Simulation summary

Task: estimate the r²SCAN+rVV10 result for Sn-119 Mossbauer data on Rb2CdSnSe4 (space group I-42m, tetragonal).
Answer: isomer shift (IS) at the Sn site relative to CaSnO3 or SnO2 1.55 mm/s, quadrupole splitting (QS) at the Sn site 0.25 mm/s, electric field gradient (EFG) V_zz at tin nuclei -2.99 ×10²¹ V/m² and η of the EFG at Sn 0.00

Q: What does r2SCAN give for Sn-119 Mossbauer data on Sr2Zn3Ga4Sn (space group P-4m2, tetragonal)?
A: The isomer shift (IS) at the Sn site relative to CaSnO3 or SnO2 is 1.95 mm/s, the quadrupole splitting (QS) at the Sn site is 0.81 mm/s, the electric field gradient (EFG) V_zz at tin nuclei is -9.82 ×10²¹ V/m² and the η of the EFG at Sn is 0.00.

Task: estimate the r2SCAN result for Sn-119 Mossbauer data on Nb12Al3Sn (space group Pmmm, orthorhombic).
Answer: isomer shift (IS) at the Sn site relative to CaSnO3 or SnO2 1.43 mm/s, quadrupole splitting (QS) at the Sn site -0.17 mm/s, electric field gradient (EFG) V_zz at tin nuclei 1.83 ×10²¹ V/m² and η of the EFG at Sn 0.86

Q: What does r2SCAN give for the 119Sn Mössbauer spectrum of MoInSn (space group Fddd)?
A: The isomer shift (IS) at the Sn site relative to CaSnO3 or SnO2 is 1.92 mm/s, the quadrupole splitting (QS) at the Sn site is 2.21 mm/s, the electric field gradient (EFG) V_zz at tin nuclei is -24.9 ×10²¹ V/m² and the η of the EFG at Sn is 0.67.

Task: estimate the r2SCAN result for the 119Sn Mössbauer spectrum of Sn2Ta2O7 (space group Fd-3m).
Answer: isomer shift (IS) at the Sn site relative to CaSnO3 or SnO2 4.33 mm/s, quadrupole splitting (QS) at the Sn site 2.06 mm/s, electric field gradient (EFG) V_zz at tin nuclei -24.9 ×10²¹ V/m² and η of the EFG at Sn 0.00

Q: What does r2SCAN give for the 119Sn Mössbauer spectrum of Ni8Sn (space group I4/mmm)?
A: The isomer shift (IS) at the Sn site relative to CaSnO3 or SnO2 is 1.31 mm/s, the quadrupole splitting (QS) at the Sn site is -0.06 mm/s, the electric field gradient (EFG) V_zz at tin nuclei is 0.70 ×10²¹ V/m² and the η of the EFG at Sn is 0.00.

Task: estimate the r2SCAN result for Sn-119 Mossbauer data on full-Heusler Ru2TiSn.
Answer: isomer shift (IS) at the Sn site relative to CaSnO3 or SnO2 1.21 mm/s and quadrupole splitting (QS) at the Sn site 0.00 mm/s

Q: What does r2SCAN give for Sn-119 Mossbauer data on SnTaS2 (space group P63/mmc, hexagonal)?
A: The isomer shift (IS) at the Sn site relative to CaSnO3 or SnO2 is 3.10 mm/s, the quadrupole splitting (QS) at the Sn site is -1.36 mm/s, the electric field gradient (EFG) V_zz at tin nuclei is 16.4 ×10²¹ V/m² and the η of the EFG at Sn is 0.00.